Simulation summary

| compound | space group | system | experimental value | theory | remark | result |
|---|---|---|---|---|---|---|
| IrRhCuSi | No. 216 | neutral Si-site vacancy, supercell of 32 atoms | - | DFT (r2SCAN) | - | mean outward shift of the defect site's first shell of neighbours 0.047 Å; largest shift of a host atom 0.075 Å |
| K2Sn3Te5 | C2/m | - | - | PBEsol+D3(BJ) | doubtful: it includes the strain energy of another functional's geometry | formation energy -0.47 eV/atom |
| LiCaSb | No. 62 | - | - | hybrid DFT (HSE06) | - | calculated widest gap near the Fermi level 1.192 eV; calculated gap between filled and empty levels 1.192 eV |
| Ca2PdAl3 | No. 166 | neutral Al on the Ca site, relative to the pure elements, supercell of 24 atoms | - | hybrid DFT (HSE06) | doubtful: it includes the strain energy of another functional's geometry | formation energy 1.25 eV |
| ScPdAu4 | C2/m | (010) surface, 4.3 Å film | - | r2SCAN+D3(BJ)-ATM | - | surface energy 1.40 J/m2 |
| AuSb2S2 | No. 11 | - | - | MS-B86bl | doubtful: it includes the strain energy of another functional's geometry | formation energy -0.08 eV/atom |
| Co2AlGe2 | No. 164 | (0001) surface, 9.4 Å thin film | - | DFT (r2SCAN) | - | surface energy 1.08 J/m2 |
| Sc2InN | No. 194 | (10-10) surface, 8.4 Å thin film | - | hybrid DFT (HSE06) | - | work function 3.48 eV |
| kyanite (Al2SiO5) | No. 2 | - | band gap 9.4 eV (kyanite, 300 K, normal-incidence specular reflectance) | r2SCANh | - | calculated widest gap near the Fermi level 7.585 eV; calculated gap between filled and empty levels 7.585 eV |
| As4Te3S3 | Cm | - | - | vdW-DF-C09 | - | hole mass (harmonic mean over directions) 0.780 m_e |
| PdWP2 | No. 194 | - | - | r2SCAN+SOC | - | density of states within about 0.4 eV of the Fermi level 0.264 states/eV per atom |
| KCNSe | P21/c | Rb substituting for K, 1 in 8 | - | hybrid DFT (HSE06) | - | lattice constant a 4.636 Å; lattice constant b 7.845 Å; lattice constant c 12.14 Å; mean distance from the doped site to its 3 nearest neighbours 3.067 Å; change in volume per atom 0.885 % |
| BaSrPBr | R3m | neutral Sr vacancy, 28-atom cell | - | AM05 | - | net spin moment of the cell 2 μB; largest spin moment on one atom 0.209 μB |
| MgRu2Al3 | No. 123 | - | - | HISS | - | calculated band gap 0.00 eV |
| V5Cr | No. 65 | (100) surface, 8.3 Å thin film | - | DFT (r2SCAN) | - | work function 4.67 eV |
| Rh3CuGa4 | No. 139 | - | - | hybrid DFT (HSE06) | - | density of states within about 0.2 eV of the Fermi level 0.186 states/eV per atom |
| MgBeZn2O4 | No. 121 | (100) surface, 8.8 Å thin film | - | hybrid DFT (HSE06) | - | ionization energy 7.08 eV |
| Nb3Te | Pm-3n | Se substituting for Te, 25% Se | - | hybrid DFT (HSE06) | - | density of states within about 0.4 eV of the Fermi level 0.439 states/eV per atom |
| Ba2CaRuFe2O9 | No. 164 | - | - | DFT (PBEsol) | - | elastic constant C13 97.64 GPa; elastic constant C33 293.3 GPa; elastic constant C44 65.61 GPa; highest zone-centre vibration of the computed cell 603.0 cm⁻¹; largest spin moment on one atom 2.888 μB; Poisson's ratio (Hill average) 0.289 |
| Rb2NaAlH6 | Fm-3m | neutral H interstitial, 40-atom cell | - | mTASK | - | net spin moment of the cell 0.995 μB; largest spin moment on one atom 0.130 μB |
| Ca2CuFeO3S | - | (100) thin film, thickness ≈ 8 Å, Mn substituted for the outermost Fe | - | hybrid DFT (HSE06) | - | net magnetic moment 0.56 μB/atom |
| Y3Pt2Au3 | No. 157 | - | - | PBEsol+SOC | - | density of states within about 0.4 eV of the Fermi level 0.564 states/eV per atom |
| PbCd3Se2Te2 | No. 38 | (010) surface, 10.1 Å thin film | - | hybrid DFT (HSE06) | - | calculated band gap 2.19 eV |
| Pt2BiTe3 | No. 164 | Sn dopant on a Bi site, 1 out of 6 | - | DFT (PBEsol) | - | density of states within about 0.4 eV of the Fermi level 0.417 states/eV per atom |